First-principles data

| Crystal | Symmetry | Functional | net magnetic moment μ [μ_B/atom] |
|---|---|---|---|
| Cr1 Ni7 | P-6m2, no. 187 | r²SCAN | 0.95 |
| Fe1 Ir5 V4 | P4/mmm, no. 123 | r²SCAN | 0.00 |
| F6 Fe1 In2 Na1 | Fm-3m, no. 225 | r²SCAN+U | 0.00 |
| F3 In1 Mn1 | Ama2, no. 40 | r²SCAN+U | 0.00 |
| Cl5 Cu1 K1 Mn1 | C2/c, no. 15 | r²SCAN+U+rVV10 | 0.50 |
| Ba2 Bi2 S1 Y2 | I4/mmm, no. 139 | r²SCAN+rVV10 | 0.00 |
| Ir2 Mn1 Ta1 | I4/mmm, no. 139 | r²SCAN | 0.00 |
| Ca2Cr(PO4)2·2H2O | P-1, no. 2 | r²SCAN+U | 0.21 |